Computed values

| Formula | Case | Functional | As off-centering distance d_off [Å] |
|---|---|---|---|
| MgO | As replacing O, charge +1, 2 unpaired electrons | r2SCAN meta-GGA | 0.00 |